First-principles data

Compound, Space group, Method, E_form [eV/atom]
KRbGeI4, Cmcm, PET-MAD-S 1.6+D3(BJ) (machine-learned potential), -1.30